Computed values

## RbAlSe₂ (C2/c, No. 15)
r²SCAN+rVV10 results
volume: 30.7 Å³ per atom

## RbGaSe₂ (C2/c, No. 15)
DFT-r2SCAN results
volume: 32.3 Å³ per atom

## Na₄TiS₄ (Pnma, No. 62)
r²SCAN+rVV10 results
volume: 22.5 Å³ per atom

## YPtAl (P6̄2m, No. 189)
DFT-r2SCAN results
volume: 19.7 Å³ per atom

## Sn₃SeS₂ (Pnma, No. 62)
DFT-r2SCAN results
volume: 26.5 Å³ per atom

## Zr6ZnN (R-3)
DFT-r2SCAN results
volume: 19.8 Å³ per atom

## Y₂ScOsC₄ (Immm, No. 71)
DFT-r2SCAN results
volume: 13.2 Å³ per atom

## Hg2CdI6 (C222)
rev-vdW-DF2 results
volume: 40.8 Å³ per atom